Simulation summary

Within r2SCAN ΔSCF, a defect pair of N incorporated on the P sublattice and a P vacancy defect (N(P)–Vac(P)) in ZB InP (charge -1, atom: In with 1 N at 2.28 Å, 2 P at 2.63 to 2.76 Å and 1 In at 3.10 Å, 2.3 Å from the defect) (remark: such values missed their lab check, which had only other elements; one k-point can split like atoms by about 0.3 eV) is found to have a ΔBE(In 3d) vs. defect-free bulk of -0.47 eV, an initial-state contribution to the In 3d core-level shift relative to the perfect crystal of -0.33 eV and a core-hole screening component of the indium 3d XPS chemical shift vs. the defect-free crystal of -0.14 eV.

Within LAK ΔSCF on r2SCAN geometries, an In atom (with a share of the trapped electrons; neighbours O at 2.05, 2.18, 2.19, 2.24 and 2.26 Å; nearest metal Ga at 2.80 Å; 2.08 Å from the defect) at an O vacancy (charge 0; the missing O was bonded to 3 In and 1 Ga; nearest metals Ga at 1.6 Å, In at 2.1 Å, In at 2.6 Å, In at 2.6 Å and Ga at 3.6 Å) in amorphous InGaO_x (In/Ga = 1/1) (remark: not checked against measurements; a learned potential made the glass) is found to have a core-electron binding energy shift ΔCEBE of In 3d from the In mean in the defect-free film of -0.42 eV.

Within r2SCAN ΔSCF, an In atom (with a share of the trapped electrons; neighbours O at 2.08, 2.11, 2.13 and 2.28 Å; nearest metal In at 2.94 Å; 1.83 Å from the defect) at an O vacancy (charge 0; the missing O was bonded to 3 In; nearest metals In at 1.6 Å, In at 1.8 Å, In at 2.3 Å, Ga at 3.6 Å and In at 3.8 Å) in amorphous InGaO_x (In/Ga = 3/1) (remark: not checked against measurements; a learned potential made the glass) is found to have a core-electron binding energy shift ΔCEBE of In 3d from the In mean in the defect-free film of -0.38 eV.

An In atom (with a share of the trapped electrons; neighbours O at 2.07, 2.19, 2.24 and 2.32 Å; nearest metal Ga at 2.61 Å; 3.93 Å from the defect) at interstitial H (charge -1; as a hydroxyl; nearest metals Ga at 2.3 Å, Ga at 2.4 Å, Ga at 2.6 Å, Ga at 2.7 Å and Ga at 2.8 Å) in a-InGaZnO (In:Ga:Zn = 1:4:1) was studied in LAK ΔSCF on r2SCAN geometries (remark: not checked against measurements; a learned potential made the glass; metals trap two of the electrons, and in HSE06 such forms are almost never as stable as charge +1; includes a lasting rearrangement of the glass; without the cell's charged background, about 0.2 eV higher per unit of positive charge), where its core-electron binding energy shift ΔCEBE of In 3d from the In mean in the defect-free film equals -0.58 eV.

Within HSE06 ΔSCF, an In atom (bonded to 5 O at 2.04 to 2.48 Å; 4.1 Å from the defect's centre; 1.1 Å into the amorphous In3GaZn2O8 from the interface) at an O vacancy with added H (charge +3; 1.2 Å into the amorphous In3GaZn2O8 from the interface) in a stack of non-crystalline Al₂O₃ layer over a non-crystalline In₃GaZn₂O₈ underlayer (remark: atoms' shifts narrowly missed their lab check; one small model of the interface; includes a wider rearrangement of the stack; atoms move off their sites; the passivant doesn't stay bonded at the defect) is found to have a ΔEB(In 3d) referenced to the average line position inside the a-In₃GaZn₂O₈ layer without the defect of 1.27 eV.

An In atom (with a share of the trapped electrons; neighbours O at 2.11, 2.22, 2.35 and 2.47 Å; nearest metal In at 2.85 Å; 1.99 Å from the defect) at an O vacancy holding one H (charge -1; as H on metal; the missing O was bonded to 3 In; nearest metals In at 1.9 Å, In at 2.0 Å, In at 2.7 Å, Zn at 3.0 Å and Zn at 3.1 Å) in amorphous InZnO_x (In/Zn = 2/1) was studied in HSE06 ΔSCF on r2SCAN geometries (remark: not checked against measurements; a learned potential made the glass; it may ionize in a larger cell; metals trap two of the electrons, and in HSE06 such forms are almost never as stable as charge +1; without the cell's charged background, about 0.2 eV higher per unit of positive charge), where its core-electron binding energy shift ΔCEBE of In 3d from the In mean in the defect-free film equals -0.09 eV.

An In atom (neighbours O at 2.04, 2.09, 2.12 and 2.12 Å; nearest metal In at 3.10 Å; 3.42 Å from the defect) at interstitial H (charge +1; as a hydroxyl; nearest metals In at 2.6 Å, In at 2.6 Å, In at 2.6 Å, In at 2.7 Å and In at 2.8 Å) in amorphous In2O3 was studied in LAK ΔSCF on r2SCAN geometries (remark: not checked against measurements; a learned potential made the glass; without the cell's charged background, about 0.2 eV higher per unit of positive charge), where its core-electron binding energy shift ΔCEBE of In 3d from the In mean in the defect-free film equals 0.42 eV.

The nearest metal to an H on metal at interstitial H (charge -1) in amorphous InZnO_x (In/Zn = 5/1) was studied in LAK ΔSCF on r2SCAN geometries (remark: not checked against measurements; a learned potential made the glass; without the cell's charged background, about 0.2 eV higher per unit of positive charge; some sites aren't minima in HSE06; some sites include a lasting rearrangement of the glass; most sites probably have a lower form), where its mean In 3d core-level binding-energy shift over 25 In sites (relative to the In mean in the defect-free film) equals -0.12 eV, its minimum In 3d core-level shift (CLS) across 25 In sites, referenced to the mean In binding energy in the defect-free film equals -0.87 eV, its In 3d core-level binding energy shift relative to the In average in the defect-free film (maximum over 25 sites where the atom is In) equals 0.31 eV, its mean core-level binding-energy shift ΔEB of In 3d (6 sites bonded to 4 O and 1 H, zero at the In average of the defect-free film) equals -0.16 eV and its mean core-level binding-energy shift ΔEB of In 3d (18 sites bonded to 5 O and 1 H, zero at the In average of the defect-free film) equals -0.11 eV.

Within LAK ΔSCF on r2SCAN geometries, an In atom (with a share of the trapped electrons; neighbours O at 2.06, 2.12, 2.36 and 2.36 Å; nearest metal Ga at 2.60 Å; 3.05 Å from the defect) at interstitial H (charge -1; as a hydroxyl; nearest metals Ga at 2.5 Å, Ga at 2.6 Å, In at 2.8 Å, In at 3.0 Å and In at 3.1 Å) in amorphous In-Ga oxide (In:Ga = 1:2) (remark: not checked against measurements; a learned potential made the glass; metals trap two of the electrons, and in HSE06 such forms are almost never as stable as charge +1; includes a lasting rearrangement of the glass; without the cell's charged background, about 0.2 eV higher per unit of positive charge) is found to have a core-electron binding energy shift ΔCEBE of In 3d from the In mean in the defect-free film of -0.29 eV.

An In atom (with a share of the trapped electrons; neighbours O at 2.15, 2.20, 2.33 and 2.57 Å; nearest metal In at 2.88 Å; 3.06 Å from the defect) at interstitial H (charge -1; as a hydroxyl; nearest metals Ga at 2.4 Å, Ga at 2.8 Å, Zn at 2.8 Å, In at 2.9 Å and In at 3.1 Å) in a-InGaZnO (In:Ga:Zn = 2:3:1) was studied in r2SCAN ΔSCF (remark: not checked against measurements; a learned potential made the glass; it may ionize in a larger cell; metals trap two of the electrons, and in HSE06 such forms are almost never as stable as charge +1; includes a lasting rearrangement of the glass; without the cell's charged background, about 0.2 eV higher per unit of positive charge), where its core-electron binding energy shift ΔCEBE of In 3d from the In mean in the defect-free film equals -0.64 eV.

Within HSE06 ΔSCF on r2SCAN geometries, an In atom (neighbours O at 2.09, 2.12, 2.17 and 2.25 Å; H at 1.79 Å; nearest metal Ga at 2.90 Å; 1.79 Å from the defect) at an O vacancy holding one H (charge -1; as H on metal; the missing O was bonded to 1 In, 2 Ga and 1 Zn; nearest metals Ga at 1.6 Å, Ga at 1.6 Å, Zn at 2.1 Å, In at 2.1 Å and In at 3.7 Å) in a-InGaZnO (In:Ga:Zn = 2:1:1) (remark: not checked against measurements; a learned potential made the glass; it may ionize in a larger cell; metals trap two of the electrons, and in HSE06 such forms are almost never as stable as charge +1; without the cell's charged background, about 0.2 eV higher per unit of positive charge) is found to have a core-electron binding energy shift ΔCEBE of In 3d from the In mean in the defect-free film of -0.07 eV.

An In atom (with a share of the trapped electrons; neighbours O at 2.07, 2.10, 2.26 and 2.29 Å; nearest metal In at 2.83 Å; 1.98 Å from the defect) at an O vacancy holding one H (charge -1; as H on metal; the missing O was bonded to 2 In and 2 Zn; nearest metals In at 1.7 Å, In at 2.0 Å, Zn at 2.3 Å, Zn at 2.9 Å and Ga at 3.6 Å) in amorphous In-Ga-Zn oxide (In:Ga:Zn = 5:1:3) was studied in HSE06 ΔSCF on r2SCAN geometries (remark: not checked against measurements; a learned potential made the glass; it may ionize in a larger cell; metals trap two of the electrons, and in HSE06 such forms are almost never as stable as charge +1; without the cell's charged background, about 0.2 eV higher per unit of positive charge), where its core-electron binding energy shift ΔCEBE of In 3d from the In mean in the defect-free film equals -0.53 eV.

An In atom (with a share of the trapped electrons; neighbours O at 2.16, 2.20, 2.24, 2.32 and 2.55 Å; nearest metal In at 2.94 Å; 1.67 Å from the defect) at an O vacancy with one H 2.4 Å away (charge -1; as H on metal; the missing O was bonded to 1 In, 1 Ga and 2 Zn; the metals nearest to the vacant site are In at 1.7 Å, In at 1.9 Å, Ga at 2.5 Å, In at 2.5 Å and In at 3.4 Å) in a-InGaZnO (In:Ga:Zn = 3:2:1) was studied in HSE06 ΔSCF on r2SCAN geometries (remark: not checked against measurements; a learned potential made the glass; it may ionize in a larger cell; metals trap two of the electrons, and in HSE06 such forms are almost never as stable as charge +1; without the cell's charged background, about 0.2 eV higher per unit of positive charge), where its core-electron binding energy shift ΔCEBE of In 3d from the In mean in the defect-free film equals -0.20 eV.

An In atom (neighbours O at 2.11, 2.12, 2.16, 2.19, 2.29 and 2.35 Å; nearest metal Ga at 3.05 Å; 2.94 Å from the defect) at interstitial H (charge +1; as a hydroxyl; nearest metals Ga at 2.4 Å, Ga at 2.4 Å, Ga at 2.4 Å, In at 2.8 Å and In at 2.9 Å) in amorphous InGaO_x (In/Ga = 2/1) was studied in HSE06 ΔSCF on r2SCAN geometries (remark: not checked against measurements; a learned potential made the glass; without the cell's charged background, about 0.2 eV higher per unit of positive charge), where its core-electron binding energy shift ΔCEBE of In 3d from the In mean in the defect-free film equals 0.14 eV.

Within HSE06 ΔSCF on r2SCAN geometries, an In atom (neighbours O at 2.11, 2.11, 2.16, 2.20, 2.31 and 2.55 Å; nearest metal Zn at 3.01 Å) in amorphous InZnO_x (In/Zn = 1/3) (defect-free, quenched sample 7) (remark: not checked against measurements; a learned potential made the glass) is found to have a core-electron binding energy shift ΔCEBE of In 3d from the In mean in the defect-free film of 0.44 eV.

Within LAK ΔSCF on r2SCAN geometries, an In atom (with a share of the trapped electrons; neighbours O at 2.17, 2.18, 2.23 and 2.28 Å; nearest metal In at 2.90 Å; 1.86 Å from the defect) at an O vacancy holding one H (charge -1; as H on metal; the missing O was bonded to 2 In and 1 Zn; nearest metals In at 1.8 Å, In at 1.9 Å, Zn at 2.2 Å, Ga at 2.8 Å and Ga at 3.0 Å) in am-InGaZnO₄ (remark: not checked against measurements; a learned potential made the glass; the structure isn't a minimum in HSE06; it may ionize in a larger cell; metals trap two of the electrons, and in HSE06 such forms are almost never as stable as charge +1; without the cell's charged background, about 0.2 eV higher per unit of positive charge) is found to have a core-electron binding energy shift ΔCEBE of In 3d from the In mean in the defect-free film of -0.42 eV.

Within r2SCAN ΔSCF, an In atom (with a share of the trapped electrons; neighbours O at 2.12, 2.14, 2.14 and 2.25 Å; nearest metal In at 3.18 Å; 2.01 Å from the defect) at an O vacancy (charge 0; the missing O was bonded to 3 In; nearest metals In at 1.9 Å, In at 2.0 Å, In at 2.6 Å, Ga at 2.7 Å and Ga at 3.2 Å) in a-InGaZnO (In:Ga:Zn = 2:1:3) (remark: not checked against measurements; a learned potential made the glass) is found to have a core-electron binding energy shift ΔCEBE of In 3d from the In mean in the defect-free film of -0.60 eV.

An In atom (neighbours O at 2.09, 2.17, 2.18, 2.20, 2.24 and 2.30 Å; nearest metal Ga at 3.13 Å) in a-InGaZnO (In:Ga:Zn = 4:1:1) (defect-free, quenched sample 5) was studied in r2SCAN ΔSCF (remark: not checked against measurements; a learned potential made the glass), where its core-electron binding energy shift ΔCEBE of In 3d from the In mean in the defect-free film equals 0.09 eV.

An In atom (with a share of the trapped electrons; neighbours O at 2.11, 2.15, 2.26 and 2.31 Å; nearest metal In at 2.86 Å; 4.88 Å from the defect) at interstitial H (charge -1; as a hydroxyl; nearest metals Zn at 2.2 Å, Zn at 2.2 Å, Zn at 2.6 Å, In at 2.7 Å and In at 2.9 Å) in amorphous InZnO_x (In/Zn = 1/2) was studied in HSE06 ΔSCF on r2SCAN geometries (remark: not checked against measurements; a learned potential made the glass; it may ionize in a larger cell; metals trap two of the electrons, and in HSE06 such forms are almost never as stable as charge +1; without the cell's charged background, about 0.2 eV higher per unit of positive charge), where its core-electron binding energy shift ΔCEBE of In 3d from the In mean in the defect-free film equals -0.69 eV.

An In atom (bonded to 4 O at 2.04 to 2.12 Å and 1 F at 2.21 Å; bonded to the added F; 0.7 Å into the amorphous HfO2 from the interface) at an O vacancy with added F (charge +1; 2.3 Å into the amorphous HfO2 from the interface) in a stack of non-crystalline HfO₂ layer over a non-crystalline In₂O₃ underlayer was studied in PBEsol ΔSCF on HSE06 geometries (remark: atoms' shifts narrowly missed their lab check; one small model of the interface), where its defect-induced shift in the In 3d binding energy of the same atom equals 0.45 eV, its initial-state part of the defect-induced In 3d BE shift (same atom, with vs. without the defect) equals 0.41 eV and its screening part of the defect-induced In 3d core-level shift (same atom, with vs. without the defect) equals 0.04 eV.

An In atom (neighbours O at 2.12, 2.12, 2.20, 2.23, 2.27 and 2.30 Å; nearest metal Zn at 2.83 Å) in amorphous In-Ga-Zn oxide (In:Ga:Zn = 5:1:6) (defect-free, quenched sample 5) was studied in r2SCAN ΔSCF (remark: not checked against measurements; a learned potential made the glass), where its core-electron binding energy shift ΔCEBE of In 3d from the In mean in the defect-free film equals -0.15 eV.

Pt on Ga's site in CuAu-I ordered InGaAs2 (P-4m2) (In and Ga in alternate (001) planes (the real alloy is mostly random), charge -1, atom: In with 4 As at 2.63 to 2.65 Å, 4.1 Å from the defect) was studied in r2SCAN ΔSCF (remark: such values missed their lab check, which had only other elements; one k-point can split like atoms by about 0.3 eV), where its ΔBE(In 3d) vs. defect-free bulk equals -0.29 eV, its initial-state contribution to the In 3d core-level shift relative to the perfect crystal equals -0.25 eV and its core-hole screening component of the indium 3d XPS chemical shift vs. the defect-free crystal equals -0.04 eV.

An In atom (neighbours O at 2.04, 2.09, 2.09 and 2.10 Å; nearest metal Zn at 3.18 Å) in a-InGaZnO (In:Ga:Zn = 2:1:2) (defect-free, quenched sample 5) was studied in r2SCAN ΔSCF (remark: not checked against measurements; a learned potential made the glass), where its core-electron binding energy shift ΔCEBE of In 3d from the In mean in the defect-free film equals 0.46 eV.

An In atom (with a share of the trapped electrons; neighbours O at 2.16, 2.23, 2.27, 2.28 and 2.36 Å; nearest metal In at 3.05 Å; 1.74 Å from the defect) at an O vacancy with one H 2.0 Å away (charge -1; as H on metal; the missing O was bonded to 3 In; the metals nearest to the vacant site are In at 1.7 Å, In at 1.7 Å, In at 2.2 Å, Ga at 3.6 Å and Ga at 3.6 Å) in a-InGaZnO (In:Ga:Zn = 3:1:2) was studied in HSE06 ΔSCF on r2SCAN geometries (remark: not checked against measurements; a learned potential made the glass; metals trap two of the electrons, and in HSE06 such forms are almost never as stable as charge +1; without the cell's charged background, about 0.2 eV higher per unit of positive charge), where its core-electron binding energy shift ΔCEBE of In 3d from the In mean in the defect-free film equals -0.12 eV.

An In atom (neighbours O at 2.15, 2.28, 2.29, 2.29 and 2.35 Å; H at 1.73 Å; nearest metal Ga at 3.16 Å; 1.73 Å from the defect) at interstitial H (charge -1; as H on metal; nearest metals In at 1.7 Å, Ga at 2.4 Å, Ga at 2.9 Å, In at 2.9 Å and In at 3.2 Å) in amorphous In-Ga-Zn oxide (In:Ga:Zn = 3:1:1) was studied in r2SCAN ΔSCF (remark: not checked against measurements; a learned potential made the glass; usually not the lowest form at this charge; without the cell's charged background, about 0.2 eV higher per unit of positive charge), where its core-electron binding energy shift ΔCEBE of In 3d from the In mean in the defect-free film equals -0.27 eV.

Within LAK ΔSCF on r2SCAN geometries, an In atom (with a share of the trapped electrons; neighbours O at 2.14, 2.16, 2.18 and 2.32 Å; nearest metal Ga at 2.58 Å; 4.2 Å from the defect) at interstitial H (charge -1; as a hydroxyl; nearest metals Zn at 2.5 Å, Ga at 2.5 Å, Zn at 2.6 Å, Ga at 2.7 Å and Zn at 2.8 Å) in a-InGaZnO (In:Ga:Zn = 1:1:2) (remark: not checked against measurements; a learned potential made the glass; metals trap two of the electrons, and in HSE06 such forms are almost never as stable as charge +1; includes a lasting rearrangement of the glass; without the cell's charged background, about 0.2 eV higher per unit of positive charge) is found to have a core-electron binding energy shift ΔCEBE of In 3d from the In mean in the defect-free film of -0.36 eV.

Within LAK ΔSCF on r2SCAN geometries, an In atom (with a share of the trapped electrons; neighbours O at 2.15, 2.20, 2.28 and 2.33 Å; nearest metal Ga at 2.78 Å; 1.67 Å from the defect) at an O vacancy (charge 0; the missing O was bonded to 2 In and 1 Ga; nearest metals In at 1.7 Å, Ga at 1.8 Å, In at 2.6 Å, Zn at 3.7 Å and Ga at 3.8 Å) in a-InGaZnO (In:Ga:Zn = 10:1:1) (remark: not checked against measurements; a learned potential made the glass) is found to have a core-electron binding energy shift ΔCEBE of In 3d from the In mean in the defect-free film of 0.29 eV.

An In atom (bonded to 4 O at 2.17 to 2.31 Å and 1 Zn at 2.65 Å; 1.9 Å from the defect's centre; 1.4 Å into the amorphous In3GaZn2O8 from the interface) at an O vacancy (charge 0; 0.4 Å into the amorphous HfO2 from the interface) in a stack of non-crystalline HfO₂ layer over a non-crystalline In₃GaZn₂O₈ underlayer was studied in r2SCAN ΔSCF on HSE06 geometries (remark: atoms' shifts narrowly missed their lab check; one small model of the interface), where its ΔEB(In 3d) referenced to the average line position inside the a-In₃GaZn₂O₈ layer without the defect equals -0.65 eV.

Within HSE06 ΔSCF, an In atom (bonded to 4 O at 2.01 to 2.18 Å; 2.4 Å from the defect's centre; 1.5 Å into the amorphous InGaZnO4 from the interface) at an O vacancy (charge 0; 2.4 Å into the amorphous InGaZnO4 from the interface) in a stack of non-crystalline HfO₂ layer over a non-crystalline InGaZnO₄ underlayer (remark: atoms' shifts narrowly missed their lab check; one small model of the interface; includes a wider rearrangement of the stack; atoms move off their sites) is found to have a ΔEB(In 3d) referenced to the average line position inside the a-InGaZnO₄ layer without the defect of -0.21 eV.